DFT results

formula & space group & functional & remark & energy of mixing from KI and KF in the Fm-3m structure [meV/atom] \\
\hline
cubic K$_{4}$IF$_{3}$ & Pm$\bar{3}$m, cubic & PET-OMAD-S (machine-learned potential) & doubtful: the cell and its end members may not have kept one structure & 273.5 \\